DFT results

hydroxylated HfO₂ (monoclinic) (1̄11), 2.3 terminal + 2.3 bridging OH/nm^2, reaction O-H* + Mn(iPr-amd)2 → O-Mn(iPr-amd)* + HiPr-amd (first ligand exchange; iPr-amd = N,N'-diisopropylacetamidinato), 1.31 nm² simulation cell by r2SCAN+rVV10 (remark: this method missed its lab check on barriers; a barrierless path may exist) -> overall activation energy, largest rise from any state to a later one, with desorption included 0.90 eV
CoSi₂(110), Co/Si-terminated: cyclo[C(CH₂CH₃)CH₂CH₂CH₂CH₂]* → cyclo[C(CH₂CH₃)CH₂CH₂CH₂CH]* + H* by RPBE//rev-vdW-DF2 (remark: not checked against measurements) -> ΔE_rxn (species adsorbed separately) -0.05 eV
amorphous In-Ga-Zn-O (In:Ga:Zn = 3:1:1), In atom (with a share of the trapped electrons; neighbours O at 2.14, 2.14 and 2.17 Å; nearest metal Ga at 2.65 Å; 1.52 Å from the defect) at an O vacancy (charge 0; the missing O was bonded to 1 In and 2 Ga; nearest metals In at 1.5 Å, Ga at 1.6 Å, Ga at 2.4 Å, Zn at 2.7 Å and In at 3.4 Å) by r2SCAN ΔSCF (remark: not checked against measurements; a learned potential made the glass) -> ΔEB(In 3d) with respect to the pristine-film In average -0.04 eV
O interstitial near the amorphous Al₂O₃/bixbyite In₂O₃(001) interface, 2.7 Å into the amorphous Al2O3 from interface 2, bonded to 1 Al + 1 In + 1 O at charge +2, bonded to 2 Al + 2 In at charge -2, Fermi level at the VBM of bixbyite In2O3, against O2 molecules by HISS (remark: one site in one model; its depth differs with its charge; not checked against measurements) -> ΔHf (q = +1) -0.79 eV
gaseous GeCl3(hfac), name: trichloro(hexafluoroacetylacetonato)germane by ωB97X-D3(BJ) -> Hirshfeld charge q(Ge) 0.49 e, lowest Cl Hirshfeld atomic charge -0.09 e, maximum Hirshfeld partial charge among the Cl atoms -0.08 e, q_Hirshfeld(hfac) -0.21 e
solid BiNi(thd)2(hfac)3, molecular solid with P21/c symmetry, 4-formula-unit primitive cell, idealized ordered version of a disordered crystal by rev-vdW-DF2 -> mean r(Ni–O) 2.016 Å, mean r(Bi–O) 2.445 Å, shortest intermolecular d(F···H) 2.32 Å, shortest intermolecular d(C···H) 2.66 Å, shortest intermolecular H···H distance 2.13 Å, shortest intermolecular d(Bi···C) 4.12 Å
θ-alumina, N_O–N_O pair, charge -1, spin 1/2, on the O site with 3 Al at a mean 1.79 Å and the O site with 3 Al at a mean 1.79 Å, about C2h symmetry, nucleus: Al with 3 O at 1.77 to 1.80 Å and 1 N at 1.78 Å, 1.78 Å from the atom with the most spin, mean of 4 alike by r2SCAN on HSE06 geometries (remark: this charge is never the stable one) -> e²qQ/h of ²⁷Al -8.33 MHz, net unpaired spin inside the atomic Voronoi polyhedron 0.003 electrons
surface-fluorinated bixbyite In₂O₃(111) (F coverage: 3.4 atoms/nm²), reaction In(OCH3)2* + F* → In vacancy + InF(OCH3)2(g) at a top In atom (originally bonded to 3 O and 3 F), in-plane supercell area: 1.78 nm2 by r2SCAN+rVV10 (remark: not checked against measurements) -> desorption energy of the etching product 7.07 eV